Formula, Space group, System, Theory, Remark, Result
ordered Ga0.5Al0.5N, No. 156, "Si substituting for Al (Si_Al) (site 3 of 3), 16.7% Si substitution", r²SCAN, doubtful, total spin moment per cell 0.433 μ_B; largest local magnetic moment (spin contribution) 0.109 μ_B
Al2B3N5, R3m, "neutral Al vacancy (site 2 of 2), 40-atom cell", GGA-PBEsol, doubtful, total spin moment per cell 0.082 μ_B; largest local magnetic moment (spin contribution) 0.022 μ_B
Pb3EuTe4, No. 221, "Sb substituting for Te (Sb_Te) (next to 6 Pb), 6.25% Sb substitution", GGA-PBE, doubtful, total spin moment per cell 27.01 μ_B
orthorhombic tridymite (silica), No. 20, "neutral Cu interstitial (Cu_i), periodic cell with 36 atoms", GGA-PBEsol, -, total spin moment per cell 1 μ_B; largest local magnetic moment (spin contribution) 0.288 μ_B
AgCuCo2, No. 187, "Au substituting for Co (Au_Co) (next to 6 Co and 6 Cu), 25% Au substitution", GGA-PBEsol, doubtful, total spin moment per cell 4.885 μ_B
ordered Mg0.5Zn0.5O, No. 156, "N substituting for O (N_O) (next to 1 Mg and 3 Zn), 8.33% N substitution", GGA-PBE, -, total spin moment per cell 1 μ_B; largest local magnetic moment (spin contribution) 0.475 μ_B
ScTeCl, -, "Si substituting for Sc (Si_Sc) in a sheet, biaxial strain ε∥ = +1%, Si doping level 8.33%", GGA-PBE, -, total spin moment per cell 1 μ_B; largest local magnetic moment (spin contribution) 0.207 μ_B
PbTiO3, Cmm2, "N substituting for O (2-fold site), under -2.4% of biaxial strain in the (110) plane, 1 in 24", r²SCAN, -, total spin moment per cell 1 μ_B; largest local magnetic moment (spin contribution) 0.566 μ_B
Ga2AlIn3P6, No. 157, "neutral In-on-P antisite defect (In_P) (next to 1 Al and 3 In), periodic cell with 36 atoms", GGA-PBEsol, doubtful, total spin moment per cell 0.104 μ_B; largest local magnetic moment (spin contribution) 0.007 μ_B
Al3InSc2N6, No. 38, "neutral vacancy on the Sc sublattice (V_Sc) (site 1 of 2), periodic cell with 24 atoms", revPBE, "doubtful: the moment doesn't fit the electron count, so bands are partly filled on this k-mesh", total spin moment per cell 1.83 μ_B; largest local magnetic moment (spin contribution) 0.211 μ_B
trigonal cesium antimony bromide, -, "Pb substituting for Sb (Pb_Sb), site fraction 1/4", r²SCAN, "doubtful: the moment doesn't fit the electron count, so bands are partly filled on this k-mesh", total spin moment per cell 0.536 μ_B; largest local magnetic moment (spin contribution) 0.050 μ_B
BiSb3Se3Te3, Cm, "As substituting for Se (site 2 of 3), 1 in 9", PBE+D3, doubtful, total spin moment per cell 0.000 μ_B; largest local magnetic moment (spin contribution) 0.000 μ_B